Calculated properties

- rhombohedral In<sub>6</sub>AlSb<sub>7</sub> (R3m), +2% uniaxial strain along [0001]: DFT (r2SCAN) V/N 34.8 Å³ per atom
- trigonal ordered Sn<sub>1.5</sub>Si<sub>1.5</sub>Pb (P3m1), at 2 GPa: MS-B86bl V/N 29.6 Å³ per atom
- monoclinic PbSn<sub>2</sub>ZnTe<sub>4</sub> (P2/m): DFT (PBEsol) V/N 29.5 Å³ per atom
- monoclinic Ga<sub>2</sub>AlBN<sub>4</sub> (Pm): DFT (r2SCAN) V/N 9.7 Å³ per atom